compound; symmetry; theory; remark; ZrLi–TiLi mixing energy (P4/nmm endmembers as reference) [meV per atom]
ZrTiLi₂; Imma, no. 74; PBE; doubtful: it includes the strain energy of another functional's geometry; 12.35